Calculated properties

At the r²SCAN level, a neutral vacancy on the carbon sublattice in rocksalt hafnium monocarbide shows an energy of a vacancy of the most electronegative element of 1.51 eV and a change of the net moment by a vacancy of 0.00 μB.

According to r2SCAN+U, a neutral vacancy on the oxygen sublattice in rhombohedral V7B8O24 (R-3) has an energy of a vacancy of the most electronegative element of 4.08 eV and a change of the net moment by a vacancy of 2 μB.

According to r²SCAN, a neutral vacancy on the carbon sublattice in hexagonal NbHfC2 (P63/mmc) has an energy of a vacancy of the most electronegative element of 0.35 eV and a change of the net moment by a vacancy of 0.00 μB.

According to r²SCAN, a neutral vacancy on the copper sublattice in fluorite-type copper dialuminide (Fm-3m) has an energy of a vacancy of the most electronegative element of 1.70 eV and a change of the net moment by a vacancy of 0.00 μB.

According to r²SCAN, a neutral vacancy on the carbon sublattice in monoclinic WZr4C5 (C2/m) has an energy of a vacancy of the most electronegative element of 0.35 eV and a change of the net moment by a vacancy of 0.00 μB.

According to r²SCAN, a neutral vacancy on the carbon sublattice in monoclinic Ta4Hf2C5 (C2/m) has an energy of a vacancy of the most electronegative element of 2.24 eV and a change of the net moment by a vacancy of 0.00 μB.

At the r2SCAN+rVV10 level, a neutral vacancy on the chlorine sublattice in rhombohedral MgLiRb3Cl6 (R-3c) shows an energy of a vacancy of the most electronegative element of 4.94 eV and a change of the net moment by a vacancy of 1 μB.

At the r²SCAN level, a neutral vacancy on the oxygen sublattice in monoclinic silicon dioxide (SiO2) (C2/m) shows an energy of a vacancy of the most electronegative element of 5.65 eV and a change of the net moment by a vacancy of 0.00 μB.